First-principles data

reactant adduct in the vapor-phase ligand-exchange step HfF4 + In(CH3)3 → Hf(CH3)F3 + In(CH3)2F, singlet / ωB97M-V//ωB97X-D3(BJ) (remark: not checked against measurements) / enthalpy at 298 K relative to the separated reactants -41.5 kJ/mol
B-doped anatase TiO2 (3 B substituting for Ti and 1 interstitial B per 12 formula units), lowest arrangement found, stress-free, space group P1, the ideal anatase cell's axes a ≤ b, single domain at 0 K and fixed strain / LDA (remark: the same calculation in r2SCAN+rVV10 missed its lab check) / permittivity between fields of ±1 MV/cm (along b) 24.0 / polarization induced by 1 MV/cm (along b, in the stiffer sense) 2.02 μC/cm² / energy density stored at 1 MV/cm (along b, in the stiffer sense) 1.00 J/cm³ / polarization induced by 1 MV/cm (along b, in the softer sense) 2.06 μC/cm² / energy density stored at 1 MV/cm (along b, in the softer sense) 1.02 J/cm³
N on O's site in amorphous In-Ga oxide (In:Ga = 1:5) / DD-PBE0 (remark: a learned potential made the glass; not checked against measurements, and a related check on crystals missed; a single hole may be bound too weakly) / standard deviation over sites of the effective correlation energy U 0.58 eV
clean c-TaN(100) with a distorted structure, O atom (bonded to 2 O) of intact adsorbed O3, coverage 0.65 per nm² / r2SCAN+rVV10 (remark: the thin slab distorts; the surface is metastable, as it has a lower form; at best metastable, as a reacted form is lower) / bond length O-O 1.45 Å / height above the adsorbate-free surface's top heavy atom 2.2 Å
zincblende zinc monosulfide, silicon hopping between interstitial positions, path: the lowest for long-range travel, charge 0 / r²SCAN (remark: a rival form or path lies close; not checked against measurements) / lowest principal value of the saddle's elastic dipole less the ground state's orientation average (positive if it expands the crystal) -6.9 eV / middle principal value of the saddle's elastic dipole less the ground state's orientation average (positive if it expands the crystal) -0.2 eV / highest principal value of the saddle's elastic dipole less the ground state's orientation average (positive if it expands the crystal) 3.9 eV
amorphous Ga-Zn-O with Ga:Zn = 1:1, O atom (neighbours Ga at 1.86 Å (which has 4 O), Ga at 1.93 Å (4 O), Ga at 1.97 Å (4 O); 1.86 Å from the defect) at an O vacancy (charge +2; the missing O was bonded to 2 Ga and 1 Zn; nearest metals Ga at 2.0 Å, Ga at 2.4 Å, Zn at 2.7 Å, Ga at 3.5 Å and Ga at 3.7 Å) / LAK with a full core hole on r2SCAN geometries (remark: such values missed their lab check; a learned potential made the glass) / shift of the onset of the O K-edge absorption (relative to the same atom without the defect) -0.58 eV / shift of the centroid of the O K-edge absorption (relative to the same atom without the defect) -0.04 eV
subsurface interstitial O beneath the Mo/Si-terminated tetragonal MoSi2(110) surface, 1.9 O atoms/nm², most stable site up to 2.15 Å deep / RPBE on rescaled rev-vdW-DF2 geometries (remark: the same calculation in rev-vdW-DF2 missed its lab check on pure metals; a host atom moved far off its site) / absorption energy (O taken from gaseous H2O minus H2, negative if exothermic) 1.80 eV / energy relative to O on the surface 2.45 eV
amorphous oxide with a metal composition of In:Ga:Zn = 3:2:1, O atom (bonded to 2 In, 1 Ga and 1 Zn; 3.35 Å from the defect) at interstitial H (charge +1; as a hydroxyl; nearest metals In at 2.6 Å, In at 2.6 Å, Ga at 2.6 Å, Ga at 2.7 Å and In at 3.0 Å) / r²SCAN (remark: not checked against measurements; a learned potential made the glass; without the cell's charged background, about 0.2 eV higher per unit of positive charge; with the core hole its sign may differ) / initial-state O 1s binding-energy shift (relative to its element's mean in the defect-free film) 0.21 eV / initial-state O 1s binding-energy shift (relative to the same atom without the defect) 0.09 eV
adsorbate-free (111) surface of CoSi2 with Si/Co/Si as its top three atomic layers, surface Si atom (bonded to 3 Co and 3 Si, and to Cl of the adsorbate; level with the adsorbate-free surface's top heavy atom; one of 2 alike) beside intact adsorbed AlMeCl2, coverage 0.91 per nm² / r2SCAN on r2SCAN+rVV10 geometries (remark: at best metastable, as a reacted form is lower) / Bader charge of Si (ground state) 0.79 e / Bader charge of Si (with the core hole, counting its charge) -0.14 e
initially bare Rh(111), after adsorbing 4.0 N per nm², 0.75 nm² cell / r2SCAN+rVV10 (remark: its electronic state is in doubt; r2SCAN+rVV10's magnetism here may be an artefact) / mean Bader charge before the modification (surface Rh bonded to 1 N of the added atoms) -0.05 e / mean Bader charge after the modification (surface Rh bonded to 1 N of the added atoms) 0.21 e / mean length of the intact back bonds to Rh before the modification (surface Rh bonded to 1 N of the added atoms) 2.668 Å / mean length of the intact back bonds to Rh after the modification (surface Rh bonded to 1 N of the added atoms) 2.699 Å
Eu-doped monoclinic Hf0.5Zr0.5O2 (P21/c) with Eu on 12.5% of cation sites and charge-compensating vacancies on 3.12% of O sites, stress-free, one quasi-random Hf14Zr14Eu4O62 cell / PBEsol (remark: not checked against measurements; 4f levels left out) / computed band gap (counting any defect levels) 3.63 eV
H interstitial in amorphous In-Si-O (In:Si = 14:1), 152-atom sample no. 4 / DD-PBE0 + transition-state theory with r2SCAN prefactors (remark: a learned potential made the glass; the activation energy is too high, to judge by measurements on In-Ga-Zn oxides) / activation energy of the defect's diffusivity (charge +1, 100 to 400 °C) 1.02 eV / log10 of the diffusivity's Arrhenius prefactor in cm²/s (charge +1, 100 to 400 °C) -1.5